Calculated properties

- NaSbSe2 (R-3m): PBEsol-1/2 bandgap calculated with the PBEsol-1/2 method 1.84 eV [measured: NaSbSe2 (Fm-3m): band gap 1.3 eV (298 K, approximate)]
- BaLa6Al2ThN6 (Amm2): DFT-r2SCAN mean atomic volume 21 A^3/atom
- Ta3SnC2 (P63/mmc): DFT-r2SCAN mean atomic volume 14 A^3/atom
- Zr2Ni2Sn(110) surface (P4_2/mnm), no spin: DFT-r2SCAN E_surf 1.9 J/m^2
- SbO(AsO4) (P4/n): r²SCAN+rVV10 G 89 GPa, E-modulus 213 GPa
- Sc2AlSiSe4 (P-3m1): DFT-HSE06 computed energy gap 0.9 eV
- LiMg4CoF12 (P2_1): DFT-HSE06 computed energy gap 4.4 eV
- Na2MgSnSe4 (I-42m): DFT-PBEsol G 11 GPa, E-modulus 28 GPa